Task: estimate the DFT (PBEsol) result for AlGa2In2P5 (space group R3m) (-3.6% biaxial strain in the (0001) plane, other dimensions held).
Answer: direction-averaged hole mass m_h (harmonic mean) 0.283 mₑ, energy relative to the unstrained structure 36.38 meV atom⁻¹ and mean in-plane stress σ_∥ (positive = tensile) -7.751 GPa